Simulation summary

Cs6OsP4 (P6_3mc) | r2SCAN+rVV10 | electronic density of states N(EF) with SO coupling 0.34 per eV per atom
Sr2UHfP4 (P2/m) | r2SCAN | electronic density of states N(EF) with SO coupling 0.29 per eV per atom
Pd5Pt2In2 (C2/m) | r2SCAN | electronic density of states N(EF) with SO coupling 0.49 per eV per atom
La4Ir2Sn (Cmcm) | r2SCAN | electronic density of states N(EF) with SO coupling 0.69 per eV per atom
KRhU2S4 (Cmcm) | r2SCAN | electronic density of states N(EF) with SO coupling 0.48 per eV per atom
TlPbCu2F8 (I-4) | r2SCAN | electronic density of states N(EF) with SO coupling 0.24 per eV per atom
Ta3V8In (P3m1) | r2SCAN | electronic density of states N(EF) with SO coupling 0.96 per eV per atom
Ti2TaSb (Ama2) | r2SCAN | electronic density of states N(EF) with SO coupling 0.85 per eV per atom
La2MgAg3Sn4 (P-4m2) | r2SCAN | electronic density of states N(EF) with SO coupling 0.32 per eV per atom
Ba2RhIrSn4 (Amm2) | r2SCAN | electronic density of states N(EF) with SO coupling 0.44 per eV per atom
YAu8In2 (C2/m) | r2SCAN | electronic density of states N(EF) with SO coupling 0.28 per eV per atom
VPd2Au (P4/mmm) | r2SCAN | electronic density of states N(EF) with SO coupling 0.83 per eV per atom